First-principles data

Within MS1, Y2Zn4AlGa3 intermetallic in C222 is found to have an electronic DOS in a window of about ±0.2 eV centered on the Fermi energy of 0.218 states/eV per atom.

AuAgIn intermetallic in P4/nmm was studied in sX-LDA, where its theoretical VBM–CBM gap equals 0.00 eV.

Cs2Na2SIBr in I4mm was studied in DFT-r2SCAN (remark: without LO-TO splitting), where its top zone-centre optical mode equals 307 cm-1.

Within DFT-PBEsol, cadmium zinc sulfide (CdZn2S3) in Imm2 is found to have a theoretical VBM–CBM gap of 1.57 eV.

magnesium lanthanum arsenide (Mg2LaAs2) in P-3m1 was studied in DFT-HSE06, where its elastic stiffness constant C33 equals 108.0 GPa, its elastic stiffness constant C44 equals 51.64 GPa, its ν_VRH equals 0.245, its v_L (polycrystal) equals 5.079 km/s, its polycrystalline shear wave velocity equals 2.953 km/s and its Debye temperature from elastic constants equals 338.1 K.

Ga4NAs2Sb in I-42m (under 1 GPa) was studied in DFT-PBEsol (remark: without LO-TO splitting), where its top zone-centre optical mode equals 532 cm-1.

Within DFT-HSE06, Al2NP in Pmc21 is found to have a theoretical direct band gap of 1.557 eV and a m_h* (harmonic average over directions) of 0.437 m_0.

Within PET-MAD-S 1.6 (machine-learned potential), Sn2GeSTe2 in P3m1 is found to have a lowest Γ-point phonon frequency excluding acoustic modes (imaginary reported as negative) of 41.66 cm-1, a mean κ_lat (T = 300 K) of 0.954 W m-1 K-1, a basal-plane (⊥ c) lattice thermal conductivity at T = 300 K of 1.129 W m-1 K-1, a κ_L along the c axis at 300 K of 0.604 W m-1 K-1 and a lattice thermal conductivity (κ_xx + κ_yy + κ_zz)/3 at 300 K with one isotope per element of 0.957 W m-1 K-1.

indium gallium aluminum nitride (In2Ga4AlN7) in Imm2 was studied in DFT-PBEsol, where its m_h* (harmonic average over directions) equals 0.381 m_0, its VRH shear modulus G equals 85.17 GPa, its Young's modulus E in the Hill approximation equals 219.4 GPa, its ν_VRH equals 0.288 and its empirical Vickers hardness estimate equals 12.86 GPa.

Within DFT-PBEsol, Cd2Sn2P3Sb in C2 (+1.5% biaxial strain in the (010) plane) is found to have a volume per atom of 27.4 Å3/atom.

Within SG4, TiNi5Sb in P4/mmm is found to have an electronic DOS in a window of about ±0.2 eV centered on the Fermi energy of 0.638 states/eV per atom.

LaLu2Zn in P4mm was studied in DFT-HSE06, where its volume per atom equals 28.7 Å3/atom.

Within DFT-HSE06, HfTi5Mo2Ga4 intermetallic in C2/m (under biaxial strain of +1.6% in the (001) plane) is found to have a theoretical VBM–CBM gap of 0.00 eV.

Within HSEsol, TmSc2O4I in P4/mmm is found to have a magnetic moment per atom of 0.25 μB/atom.

bilayer nickelate La326 was studied in r²SCAN-L, where its electronic DOS in a window of about ±0.4 eV centered on the Fermi energy equals 0.232 states/eV per atom.

Fe3Mo3Pt2 intermetallic in R32 was studied in DFT-PBEsol, where its elastic stiffness constant C13 equals 194.6 GPa, its elastic stiffness constant C33 equals 251.2 GPa, its elastic stiffness constant C44 equals 110.7 GPa, its largest local spin magnetic moment μ_spin equals 1.438 μ_B, its ν_VRH equals 0.348 and its v_L (polycrystal) equals 5.049 km/s.

Within r²SCAN+rVV10, LaMgNi2Ga2 in P-3m1 is found to have an E_form of -0.49 eV atom⁻¹.

Ga2AlP2As in Imm2 (under biaxial strain of +3% in the (010) plane) was studied in DFT-r2SCAN, where its E_strain equals 20.55 meV atom⁻¹ and its half-trace of the in-plane stress tensor (compression negative) equals 5.078 GPa.

Within DFT-PBEsol, lanthanum copper iodide (La2Cu2I) in P-6m2 (at the lattice parameters of La2Ni2I) (remark: doubtful: two programs disagree under PBEsol) is found to have a Drude plasma frequency for light polarized along c of 1.930 eV and a product of resistivity and electron mean free path along the c direction of 41.33 10⁻¹⁶ Ω m².

Within DFT-PBEsol, ordered Rb0.75Na0.25I2 in Cm is found to have a lowest Γ-point phonon frequency excluding acoustic modes (imaginary reported as negative) of 18.12 cm-1, an average electronic part of the relative permittivity of 6.029 and a polarization-averaged long-wavelength refractive index of 2.455.

Within DFT-PBEsol, TiSi3C4 in P-4m2 (remark: doubtful) is found to have an average electronic part of the relative permittivity of 9.895, a mean κ_lat (T = 300 K) of 116.8 W m-1 K-1, a κ_L along the c axis at 300 K of 55.45 W m-1 K-1 and a polarization-averaged long-wavelength refractive index of 3.146.

Within DFT-PBEsol, Be2Hg2STe3 in Pmm2 (under biaxial strain of -3% in the (001) plane) is found to have a volume per atom of 24.8 Å3/atom.

ScCoH6 in R-3m was studied in SevenNet-l3i5 (machine-learned potential), where its volume per atom equals 6.7 Å3/atom.

Within PET-OMAD-S (machine-learned potential), V3Al4 in Immm is found to have an E_form of -0.09 eV atom⁻¹.